clean AlN(10-10), surface N atom (bonded to H and 3 Al; level with the adsorbate-free surface's top heavy atom) beside reacted AsH3 (split into AsH2 (on Al) and H (on N)), surface coverage 1.08 nm⁻²
functional: r²SCAN on r²SCAN+rVV10 geometries
remark: other products may be lower
N Bader charge (ground state): -2.04 e
N Bader charge (core-hole state, incl. hole charge): -1.62 e